First-principles data

1. TlPdF3 [Pm-3m]: r2SCAN meta-GGA energy separation to the next valence band of the same spin 0.00 eV
2. Al4Ca3CoO10 [No. 29]: r2SCAN+U shifted to the HSE06 gap direct absorption edge (α = 1 μm⁻¹) 4.68 eV, calculated E_onset − E_g 0.72 eV, direct absorption edge (α = 10 μm⁻¹) 6.39 eV, linear absorption coefficient (direct transitions, 589 nm) 0.00 per μm, ideal solar cell efficiency for a 0.5 μm thick absorber with direct absorption only 0.0 %